{"formula": "In4As3S", "sg": "#121", "xc": "r2SCAN+rVV10", "{001} Wulff area fraction [%]": 0.0}
{"formula": "FeWN2", "sg": "#194", "xc": "DFT-r2SCAN", "FM stabilisation energy against the most favourable competing order [meV per magnetic atom]": 18}
{"formula": "CsOs2As2", "sg": "#139", "xc": "DFT-r2SCAN", "rigidity modulus [GPa]": 29, "elastic modulus [GPa]": 74}
{"formula": "MgIn4As4Te", "sg": "#164", "case": "(0001) surface plane", "xc": "r2SCAN+rVV10", "surface energy per unit area [J m-2]": 0.23}